Within LAK on r²SCAN geometries, a Ga atom (bonded to 4 O; 3.99 Å from the defect) at an O vacancy holding one H (charge +1; as H on metal; the missing O was bonded to 1 In, 1 Ga and 1 Zn; nearest metals Ga at 1.8 Å, Zn at 2.1 Å, In at 2.4 Å, Zn at 3.0 Å and Ga at 3.5 Å) in am-InGaZnO4 (remark: such values missed their lab check; a learned potential made the glass; includes a lasting rearrangement of the glass; the sign means little, as η is near 1) is found to have a ⁷¹Ga quadrupole coupling C_Q (eQV_zz/h) of -6.0 MHz.